First-principles data

We ran r²SCAN+U on orthorhombic Cu2CoO3 (#59) (at a temperature of 300 K) and found that its median phonon MFP for thermal transport is 52 nm, its κ-weighted median phonon speed is 2.8 km s⁻¹ and its median lifetime of heat-carrying phonons is 18 ps.